{"compound": "NpMg₂Na₃O₆", "space_group": "C2/m", "method": "r2SCAN+U", "per-atom electron population of the occupied Np(6d) states": 1.7, "Np 6d-band center vs. VBM (occupied states) [eV]": -4.37, "per-atom electron population of the occupied Np(5f) states": 3.7, "Np 5f-band center vs. VBM (occupied states) [eV]": -1.70, "per-atom electron population of the occupied O(2p) states": 5.1, "O 2p-band center vs. VBM (occupied states) [eV]": -3.08}
{"compound": "Pt₃ZrLa₂Si₄", "space_group": "P4̄m2", "method": "r2SCAN", "ε1 at 633 nm": 2.9, "ε″(633 nm)": 19}
{"compound": "TiTlNaF₆", "space_group": "P312", "method": "r2SCAN", "mean Bader effective charge QB of Na [e]": 0.91, "mean Bader effective charge QB of Tl [e]": 0.94, "mean Bader effective charge QB of Ti [e]": 2.54, "mean Bader effective charge QB of F [e]": -0.73}
{"compound": "FrSeO₂Cl", "space_group": "P2₁/m", "method": "r2SCAN+rVV10", "per-atom electron population of the occupied Se(4p) states": 2.3, "Se 4p-band center vs. VBM (occupied states) [eV]": -4.51, "per-atom electron population of the occupied Cl(3p) states": 5.5, "Cl 3p-band center vs. VBM (occupied states) [eV]": -1.51, "per-atom electron population of the occupied O(2p) states": 4.8, "O 2p-band center vs. VBM (occupied states) [eV]": -2.31}
{"compound": "SnInCu₂Se₄", "space_group": "I4̄2m", "method": "r2SCAN+rVV10", "daylight transmittance of a 10 nm film [%]": 55, "hyperbolic spectral bandwidth Δ(ħω) [eV]": 0.22, "average interband dielectric loss factor ε″ over the 800–2500 nm band": 4.8}
{"compound": "Ti3PO2", "space_group": "P-3m1", "method": "r2SCAN", "mean Bader effective charge QB of Ti [e]": 1.53, "mean Bader effective charge QB of P [e]": -1.53, "mean Bader effective charge QB of O [e]": -1.53}
{"compound": "ordered CaRh₂Sn₀.₅Ge₁.₅", "space_group": "P4̄m2", "method": "r2SCAN", "intensity reflection coefficient at 450 nm [%]": 47, "intensity reflection coefficient at 550 nm [%]": 52, "intensity reflection coefficient at 633 nm [%]": 64, "intensity reflection coefficient at 650 nm [%]": 64}
{"compound": "Ti5Ir6In", "space_group": "Cmmm", "method": "r2SCAN", "imaginary dielectric function ε2 (interband only) at 0.5 eV": 38, "imaginary dielectric function ε2 (interband only) at 0.75 eV": 28, "imaginary dielectric function ε2 (interband only) at 1 eV": 20, "imaginary dielectric function ε2 (interband only) at 1.25 eV": 22, "imaginary dielectric function ε2 (interband only) at 1.5 eV": 24, "imaginary dielectric function ε2 (interband only) at 2 eV": 29}
{"compound": "TiMn₂Li₃Se₆", "space_group": "C2/m", "method": "r2SCAN", "per-atom electron population of the occupied Mn(3d) states": 5.3, "mean energy of the filled manganese 3d states measured from the Fermi level [eV]": -3.29, "per-atom electron population of the occupied Ti(3d) states": 2.6, "mean energy of the filled titanium 3d states measured from the Fermi level [eV]": -3.04, "per-atom electron population of the occupied Se(4p) states": 4.9, "mean energy of the filled selenium 4p states measured from the Fermi level [eV]": -2.96}
{"compound": "HgNd₂O₄", "space_group": "C2/m", "method": "r2SCAN", "density of states effective mass for electrons [mₑ]": 1.3, "effective DOS Nc (T = 300 K) [per cm³]": 3.9e+19, "energy distance from the lowest conduction band to the next [eV]": 1.38, "effective mass of a hole (m*h) [mₑ]": 4.6, "density-of-states mass md* for holes [mₑ]": 9.6, "Nv at 300 K [per cm³]": 7.5e+20}
{"compound": "Ra₂MgB₂O₆", "space_group": "R3̄m", "method": "r2SCAN", "pressure derivative of the band gap [meV/GPa]": 112, "computed change in band gap per unit volumetric strain [eV]": -8.79, "computed logarithmic volume derivative of the minimum direct bandgap [eV]": -8.79, "modulus of hydrostatic compression [GPa]": 78.8}
{"compound": "ZnCuK₂F₆", "space_group": "P4/mmm", "method": "HSE06", "maximum absolute local magnetic moment on Cu (atomic-sphere integration) [μB]": 0.85}